Computed values

With HSE06, we obtain for a Ga atom (bonded to 3 O at 1.77 to 1.95 Å and 1 N at 1.95 Å; 2.4 Å from the defect's centre; 1.2 Å into the amorphous SiO2 from the interface at the N face (000-1) of GaN) at interstitial H (charge +1; 3.4 Å into the amorphous SiO2 from the interface at the N face (000-1) of GaN) in a stack of SiO₂ on polar-face GaN (remark: one small model of the interface) a ground-state intrinsic atomic orbital (IAO) charge on the gallium atom of 1.11 e. With HSE06, we obtain for a Ga atom (bonded to 1 O at 1.83 Å and 2 As at 2.45 to 2.47 Å; 3.2 Å from the defect's centre; 0.6 Å into the In0.5Ga0.5As from the interface) at an O vacancy (charge +2; 0.8 Å into the amorphous Al2O3 from the interface) in a stack of Al₂O₃/cation-terminated In₀.₅Ga₀.₅As(001) (remark: one small model of the interface; the alloy is an ordered stand-in; atoms move off their sites) a ground-state intrinsic atomic orbital (IAO) charge on the gallium atom of 0.61 e.